At the PBEsol ΔSCF on r2SCAN+rVV10 geometries level, a C atom (in C2H5S; bonded to 2 H, C and S) of reacted EtSH (split into C3H8S (with CH3 from the slab, with no bond to the surface) and H (on O)) on α-cristobalite SiO2(101) with 4.9 OCH3 per nm² (coverage 0.61 per nm²) (remark: its lab check passed, but had no case like this; other products may be lower) shows a binding energy Eb of the carbon 1s level with respect to the vacuum level of the surface without adsorbates (calibrated to one measured line) of 290.38 eV.
According to DFT (r2SCAN), an H atom (neighbours In at 1.82 Å (which has 5 O), In at 2.08 Å (5 O), In at 2.25 Å (5 O); nearest O at 2.29 and 2.46 Å) at an O vacancy with one H 3.4 Å away (charge -1; as H on metal; the missing O was bonded to 3 In and 1 Zn; the metals nearest to the vacant site are Zn at 1.6 Å, In at 1.9 Å, In at 1.9 Å, In at 2.8 Å and In at 3.4 Å) in amorphous oxide of In and Zn in the atomic ratio 1:1 (remark: such values missed their lab check, which had only other elements; a learned potential made the glass; it may ionize in a larger cell; metals trap two of the electrons, and in HSE06 such forms are almost never as stable as charge +1) has a nuclear quadrupole coupling constant C_Q of ²H of 0.045 MHz and a ηQ of 0.69.
At the rev-vdW-DF2 level, the band of the N-H stretch of NH bonded to two Mo and N (one mode per cell) at the reacting site after the step N2H4 → NHNH2* + H* (N2H4 dissociates at a bond to H) on bare Mo(110) (1.1 nm² cell) (remark: the product may have lower forms) shows an average interatomic distance in the bonds that stretch of 1.029 Å.
According to r2SCAN-D4//ωB97X-D3(BJ), the silyl-transfer reaction BBr3 + SiHCl3 → BBr2SiCl3 + HBr in the gas phase (remark: not checked against measurements) has an enthalpy of the singlet transition state relative to the separated reactants at 298 K of 137.8 kJ mol⁻¹.